Calculated properties

At the r2SCAN meta-GGA level, TiPt3 on CdSe(0001) shows an areal energy density of the interface of 1.06 J/m^2. According to r2SCAN meta-GGA, MgAu on AlN(0001) has an areal energy density of the interface of 1.80 J/m^2. At the r2SCAN meta-GGA level, diamond(100) contacted by Nb3In shows an areal energy density of the interface of 3.38 J/m^2. According to r2SCAN meta-GGA, 6H-SiC(0001) contacted by Nb3Ge has an areal energy density of the interface of 1.79 J/m^2. According to r2SCAN meta-GGA, AlN(0001) contacted by IrO2 has an areal energy density of the interface of -3.99 J/m^2. According to r2SCAN meta-GGA, VZn3 on 4H-SiC(0001) has an areal energy density of the interface of 1.59 J/m^2. According to r2SCAN meta-GGA, GaN(000-1) contacted by Sm has an areal energy density of the interface of -2.30 J/m^2. According to r2SCAN meta-GGA, GaSb(110) contacted by Ti2AlC has an areal energy density of the interface of -0.04 J/m^2. According to r2SCAN meta-GGA, InAlAs2(110) contacted by NbPd3 has an areal energy density of the interface of 0.45 J/m^2. According to r2SCAN meta-GGA, SiGe(110) contacted by ZrNi has an areal energy density of the interface of -0.07 J/m^2. According to r2SCAN meta-GGA, 6H-SiC(000-1) contacted by Ni3Sn4 has an areal energy density of the interface of 1.62 J/m^2. According to r2SCAN meta-GGA, Si(110) contacted by Ru2Si, with segregated Ga has an areal energy density of the interface of -0.21 J/m^2.